Computed values

| formula | system | functional | remark | result |
|---|---|---|---|---|
| wurtzite AlN | complex of hydrogen in an interstitial position and a carbon-for-nitrogen substitution (H_i–C_N), +1 charge state, S = 1/2, symmetry close to Cs | HSE06 | - | summed spin population Σρ(Al) 0.09 electrons; summed spin population Σρ(C) 0.56 electrons; summed spin population Σρ(H) 0.06 electrons; summed spin population Σρ(N) 0.30 electrons |
| sapphire (Al2O3) | carbon in an interstitial position (C_i), defect charge +1, electron spin 1/2, point symmetry ~C1 | DD-PBE0 on HSE06 geometries | this charge is never the stable one | summed spin population Σρ(Al) 0.03 electrons; summed spin population Σρ(C) 0.73 electrons; summed spin population Σρ(O) 0.23 electrons |